DFT results

Calculations on interstitial nitrogen (N_i) in c-BN (charge 0, spin 1/2, about D2 symmetry, nucleus: B with 4 N at 1.44 to 1.60 Å, 1.44 Å from the atom with the most spin, mean of 4 alike) with DFT-HSE06 yield a quadrupole coupling eQVzz/h of ¹¹B of 0.70 MHz, a field-gradient asymmetry η of 0.26, a net spin on the atom (in its Voronoi cell) of 0.016 electrons, a net s spin on the atom (in its PAW sphere) of 0.003 electrons and a net p spin on the atom (in its PAW sphere) of 0.009 electrons.